According to GGA-PBEsol, the (101) surface of EuFe2Si2 (I4/mmm) (3.6 Å film) has an average nearest-neighbor distance of 2.372 Å, a slab thickness between the outermost nuclei of 3.007 Å and a minimum distance between any two atoms of 2.246 Å.

According to LDA, a Sc atom occupying a Ta lattice site (Sc_Ta) in rocksalt TaC (#225) (1 in 27) has a near-Fermi-level density of states (DOS, window half-width ≈ 0.4 eV) of 0.297 states/eV per atom.

At the HSE level, a Ga atom occupying a Ge lattice site (Ga_Ge) (next to 4 Co, 1 Pd and 4 Pt) in tetragonal Co2 Ge2 Pd1 Pt1 (#99) (1 in 8) (remark: doubtful: it includes the strain energy of another functional's geometry) shows a substitution energy of -1.20 eV.

According to LDA+U, a sheet of LiCrBr4 (P2/m) (1 layer) has a direction-averaged hole mass mh (harmonic mean) of 0.831 m_0 and a maximum spin magnetic moment on a single atom of 3.195 Bohr magnetons.

At the GGA-PBEsol level, hexagonal C1 Hf1 Nb1 S1 (#187) shows an E_f of -1.20 eV/atom.

At the r²SCAN level, a F atom occupying an O lattice site (F_O) (site 4 of 8) in monoclinic Ca3 La1 O12 Ti4 (#6) (1 in 24) shows a length of lattice vector a of 5.430 Å, a unit-cell parameter b of 7.756 Å, a c-axis length of 5.486 Å, a mean dopant-site bond length (CN = 2) of 2.124 Å and a change in average atomic volume of 0.760 %.

According to r²SCAN, the (001) surface of PbO2 (Pnma) (14.1 Å film) (remark: doubtful: the cells may differ in a second way, such as a distortion that only some of them made, so their differences needn't come from the stated change) has a specific surface energy of 1.09 J m⁻².

According to SG4, a neutral Al vacancy defect (Vac_Al) (next to 6 Al, 1 Pt and 7 Rh) in orthorhombic Al6 Pt1 Rh5 (#65) (36-atom cell) has a near-Fermi-level density of states (DOS, window half-width ≈ 0.4 eV) of 0.283 states/eV per atom.